First-principles data

Be1 Cu2 Se4 Sn1 (#82), Bi replacing Sn (Bi_Sn), 1 in 4 by r²SCAN -> substitutional energy 1.10 eV
As4 Cd5 Rb2 (#63), Ag replacing Cd (Ag_Cd) (site 3 of 3), 1 in 20 by LDA (remark: doubtful: it includes the strain energy of another functional's geometry) -> substitutional energy 0.68 eV
Ag2 Rh1 Sr5 (#2), Au replacing Rh (Au_Rh), 1 in 4 by PBEsol -> substitutional energy -1.23 eV
Cd1 Cu2 Ge1 Se4 (#7), Ag replacing Cd (Ag_Cd), 1 in 4 by SevenNet-l3i5 (machine-learned potential) -> substitutional energy 0.97 eV
As1 Ga1 In3 Sb3 (#160), Cd replacing In (Cd_In) (next to 3 As and 1 Sb), 1 in 12 by LDA (remark: doubtful: it includes the strain energy of another functional's geometry) -> substitutional energy 0.40 eV
Ag3 In3 Ni4 (#164), Ga replacing In (Ga_In) (11-fold site), 1 in 9 by SCAN+rVV10 (remark: doubtful: it includes the strain energy of another functional's geometry) -> substitutional energy 0.00 eV
Ca1 O3 Ru1 (#182), Na replacing Ca (Na_Ca), 1 in 6 by HSE06 (remark: doubtful: the cells may differ in a second way, such as a distortion that only some of them made, so their differences needn't come from the stated change) -> substitutional energy 3.41 eV
rhombohedral perovskite LaCuO3, Zn replacing Cu (Zn_Cu), 1 in 8 by r²SCAN (remark: doubtful) -> substitutional energy -1.12 eV
Ge1 Pd1 Ti1 (#157), Mn replacing Ti (Mn_Ti), 1 in 9 by PBEsol -> substitutional energy 1.79 eV
Sr3MgAl8 (R3m), Sn substituting for Al (site 2 of 4), 1 in 32 by SevenNet-0 (machine-learned potential) -> substitutional energy -0.56 eV
Ti2In (I4/mmm), Pb substituting for In, 1 in 9 by PET-OMat-S (machine-learned potential) -> substitutional energy 0.42 eV
Al1 Ga3 Sb4 (#115), Zn replacing Ga (Zn_Ga) (site 1 of 2), 1 in 12 by r²SCAN -> substitutional energy 0.48 eV
cubic CaF2, Zr replacing Ca (Zr_Ca), 1 in 8 by PET-OMat-S+D3(BJ) (machine-learned potential) -> substitutional energy 4.94 eV
Mg1 S1 Te3 Zn3 (#38), Br replacing S (Br_S), 1 in 4 by HSE06 (remark: doubtful: it includes the strain energy of another functional's geometry) -> substitutional energy 1.01 eV
O4 Sn3 (#14), Hf replacing Sn (Hf_Sn) (6-fold site), 1 in 12 by MS0 (remark: doubtful: it includes the strain energy of another functional's geometry) -> substitutional energy -5.48 eV
Zn2SiO4 phase II, Pb replacing Zn (Pb_Zn), 1 in 8 by PBEsol -> substitutional energy 1.58 eV
D022 TaAl3 (#139), Au replacing Al (Au_Al) (site 1 of 2), 1 in 27 by r²SCAN -> substitutional energy 0.72 eV
Al1 Co1 Si1 (#216), Ir replacing Co (Ir_Co), 1 in 8 by MACE-MPA-0 (machine-learned potential) -> substitutional energy -0.73 eV
Ge3 Pt6 Si1 (#12), Pd replacing Pt (Pd_Pt) (next to 3 Ge, 5 Pt and 2 Si), 1 in 18 by r²SCAN -> substitutional energy -0.08 eV
Al2 Co1 (#123), Ge replacing Al (Ge_Al), 1 in 16 by LDA (remark: doubtful: it includes the strain energy of another functional's geometry) -> substitutional energy 0.50 eV
Mg1 Te3 Zn2 (#9), I replacing Te (I_Te) (site 3 of 3), 1 in 18 by MS0 (remark: doubtful: it includes the strain energy of another functional's geometry) -> substitutional energy 1.59 eV
rhombohedral BiFeO3 (R3c), Ni substituting for Fe, 1 in 6 by PBEsol -> substitutional energy 1.42 eV
Ni9 Sb2 Ta1 (#123), Ti replacing Ta (Ti_Ta), 1 in 4 by r²SCAN -> substitutional energy -0.62 eV
SrCuTaS4 (P21/m), Mg substituting for Cu, 1 in 4 by r²SCAN -> substitutional energy -0.44 eV